{"formula": "andalusite (Al2O5Si)", "case": "-1.5% equibiaxial strain in (001)", "xc": "DFT-PBE", "hole effective mass (harmonic mean over directions) [m₀]": 3.230, "total energy per atom referenced to zero strain [meV per atom]": 4.482, "avg. in-plane stress (+ = tension) [GPa]": -4.117}
{"formula": "Ca2Ge3Pb3", "sg": "P-4m2, #115", "xc": "PET-MAD-S 1.6 (machine-learned potential)", "formation energy from the elements [eV atom⁻¹]": -0.20}